Calculated properties

Compound; Case; Theory; Remark; Result
the aqueous cleavage of the Si-Ge bond of SiH2(GeH3)-GeH3 (a cluster model of SiGe) by HCl; 3 further explicit waters, etchant at 1 mol/L, its parts already together, direct path with no adduct; r2SCAN-D4/SMD//B3LYP-D4; "this method missed its lab check; in ωB97M-V/SMD it lies below a neighboring minimum, so is no barrier from that side"; Gibbs energy of the second transition state relative to the separated reactants (H transfer, 25 °C) 113.1 kJ/mol
aqueous cleavage of the Ge-F bond of Ge(OH)3-F by H2O2 (keeping its O-O bond); with 3 extra explicit water molecules and 1 M etchant, via an associative route; PBE0-D3(BJ)/SMD//B3LYP-D4; "this method missed its lab check; in ωB97M-V/SMD it lies below a neighboring minimum, so is no barrier from that side"; Gibbs energy of the second transition state relative to the separated reactants (H transfer, 25 °C) 25.1 kJ/mol
Si-Si bond cleavage in SiH₂(OH)-Si(SiH₃)₃ (a cluster model of silicon) by OH⁻ in aqueous solution; with 3 extra explicit water molecules and 1 M etchant, via an associative route; ωB97M-V/C-PCM//B3LYP-D4; "this method missed its lab check; in ωB97M-V/SMD it lies below a neighboring minimum, so is no barrier from that side"; Gibbs energy of the second transition state relative to the separated reactants (Si-Si breaks, 25 °C) -7.6 kJ/mol
the aqueous cleavage of the Si-Ge bond of SiH3-GeH3 (a cluster model of SiGe) by water; 3 further explicit waters, in pure water, direct path with no adduct; ωB97M-V/SMD//B3LYP-D4; "this method missed its lab check; in ωB97M-V/SMD it lies below a neighboring minimum, so is no barrier from that side"; Gibbs energy of the second transition state relative to the separated reactants (2 H transfers, 25 °C) 90.2 kJ/mol
aqueous cleavage of the Si-O bond of Si(CH2Cl)(OH)2-OSiH3 (a cluster model of a low-k film or a silane's monolayer) by HF; with 3 extra explicit water molecules and 1 M etchant, via an associative route; ωB97M-V/SMD//B3LYP-D4; "this method missed its lab check; in ωB97M-V/SMD it lies below a neighboring minimum, so is no barrier from that side"; "Gibbs energy of the second transition state relative to the separated reactants (H transfer, 25 °C) 42.6 kJ/mol; Gibbs energy of the third transition state relative to the separated reactants (Si-O breaks, 25 °C) 40.1 kJ/mol"
aqueous cleavage of the Si-N bond of SiF3-NHSiH3 (a cluster model of silicon nitride) by water (helped by acetic acid); with 3 extra explicit water molecules and 1 M etchant, via an associative route; r2SCAN-D4/SMD//B3LYP-D4; "this method missed its lab check; in ωB97M-V/SMD it lies below a neighboring minimum, so is no barrier from that side"; Gibbs energy of the second transition state relative to the separated reactants (H transfer, 25 °C) -2.0 kJ/mol
aqueous-phase scission of the molybdenum–oxygen bond in MoO₂(OH)-OMoO₂OH (a molecular model for MoO₃) by the Cl⁻ ion; plus 3 explicit H2O, etchant conc. 1 M, route beginning with attachment of the incoming group to the metal; ωB97M-V/C-PCM//B3LYP-D4; "this method missed its lab check; the vibrations don't confirm a saddle; includes the metal's uptake of water; the metal may hold too few waters; forms with a further bridge, which can be much lower, were left out"; Gibbs energy of the second transition state relative to the separated reactants (Mo-O breaks, 25 °C) 9.5 kJ/mol
the aqueous cleavage of the Ge-Ge bond of GeH(GeH3)(OH)-GeH3 (a cluster model of germanium) by water; 3 further explicit waters, in pure water, direct path with no adduct; LC-ωPBE-D3(BJ)/SMD//B3LYP-D4; "this method missed its lab check; in ωB97M-V/SMD it lies below a neighboring minimum, so is no barrier from that side"; Gibbs energy of the second transition state relative to the separated reactants (H transfer, 25 °C) 134.5 kJ/mol
In–P bond oxidation in In(OH)₂(H₂O)-PH₂ (InP cluster model) by aqueous H₂O₂; with 3 extra water molecules treated explicitly, 1 mol L⁻¹ etchant, oxidation via a multistep mechanism; ωB97M-V/C-PCM//B3LYP-D4; "this method missed its lab check; in ωB97M-V/SMD it lies below a neighboring minimum, so is no barrier from that side; includes the metal's uptake of water; the metal may hold too few waters"; Gibbs energy of the second transition state relative to the separated reactants (2 H transfers, 25 °C) -295.0 kJ/mol
HF₂⁻-mediated Si–N bond breaking in the Si(NH₂)₃-NHSi(NH₂)₃ cluster model of silicon nitride in water; with 3 extra explicit water molecules and 1 M etchant, via an associative route; LC-ωPBE-D3(BJ)/SMD//B3LYP-D4; "this method missed its lab check; in ωB97M-V/SMD it lies below a neighboring minimum, so is no barrier from that side"; Gibbs energy of the second transition state relative to the separated reactants (H transfer, 25 °C) 17.9 kJ/mol
the aqueous cleavage of the Si-O bond of Si(OH)3-OSi(OSiH3)3 (a cluster model of SiO2) by HF; 3 further explicit waters, etchant at 1 mol/L, associative path; PBE0-D3(BJ)/SMD//B3LYP-D4; "this method missed its lab check; in ωB97M-V/SMD it lies below a neighboring minimum, so is no barrier from that side"; Gibbs energy of the second transition state relative to the separated reactants (H transfer, 25 °C) 23.9 kJ/mol
aqueous-phase scission of the Si-O linkage by HF in the Si(CH₃)(OH)₂-OSiH₃ cluster representing a low-κ SiCOH dielectric; with 3 extra explicit water molecules and 1 M etchant, via an associative route; LC-ωPBE-D3(BJ)/SMD//B3LYP-D4; "this method missed its lab check; in ωB97M-V/SMD it lies below a neighboring minimum, so is no barrier from that side"; "Gibbs energy of the second transition state relative to the separated reactants (H transfer, 25 °C) 60.9 kJ/mol; Gibbs energy of the third transition state relative to the separated reactants (Si-O breaks, 25 °C) 49.6 kJ/mol"
rupture of the Ge–H bond in GeH(GeH₃)F-H (a cluster representing germanium) on reaction with OH⁻ in aqueous medium; with 3 extra explicit water molecules and 1 M etchant, via an associative route; PBE0-D3(BJ)/SMD//B3LYP-D4; "this method missed its lab check; no saddle was found, so a constrained structure stands in for it"; Gibbs energy of the second transition state relative to the separated reactants (Ge-H breaks, 25 °C) 94.3 kJ/mol
SiON wet-etch step in which HF cleaves the Si-O bond of the model cluster Si(NHSiH₃)(OSiH₃)(OH)-OSiH₃ in water; with 3 extra explicit water molecules and 1 M etchant, via an associative route; LC-ωPBE-D3(BJ)/SMD//B3LYP-D4; "this method missed its lab check; in ωB97M-V/SMD it lies below a neighboring minimum, so is no barrier from that side"; "Gibbs energy of the second transition state relative to the separated reactants (H transfer, 25 °C) 42.9 kJ/mol; Gibbs energy of the third transition state relative to the separated reactants (Si-O breaks, 25 °C) 48.3 kJ/mol"
rupture of the boron–oxygen bond of B(OH)₂–OSi(OH)₃, a molecular model of borosilicate glass, through H₃O⁺-mediated acid hydrolysis in water; 1 further explicit water, etchant at 1 mol/L, associative path; ωB97M-V/C-PCM//B3LYP-D4; "this method missed its lab check; in ωB97M-V/SMD it lies below a neighboring minimum, so is no barrier from that side; with so few waters the separated reactants lie too high, so the etchant seems too reactive"; Gibbs energy of the second transition state relative to the separated reactants (H transfer, 25 °C) 66.4 kJ/mol
aqueous cleavage of the Si-Si bond of SiH(OSiH3)(SiH3)-SiH3 (a cluster model of silicon's native oxide) by water; model with 3 extra explicit waters, reacting associatively in pure water; DLPNO-CCSD(T)/CBS//B3LYP-D4 plus ωB97M-V/SMD solvation; "this method missed its lab check; in ωB97M-V/SMD it lies below a neighboring minimum, so is no barrier from that side"; Gibbs energy of the second transition state relative to the separated reactants (H transfer, 25 °C) 97.7 kJ/mol